compound & symmetry & system & method & result \\
\hline
ordered GeS$_{0.25}$Se$_{0.75}$ & #6 & [100] axis strained uniaxially by +2.4% & rVV10 & volume 25 Å³ per atom \\
ordered Si$_{0.5}$Ge$_{0.5}$ & #6 & - & HSE06 & computed smallest direct gap 0.996 eV \\
W$_3$Ta$_2$ & #69 & ε$_{biax}$ = +2.4% in the (010) plane & SevenNet-0 (machine-learned potential) & volume 17 Å³ per atom \\
Ti$_2$ZrPb$_3$O$_9$ & #99 & ε$_{biax}$ = +2% in the (001) plane & HSE06 & computed band gap 2.9 eV \\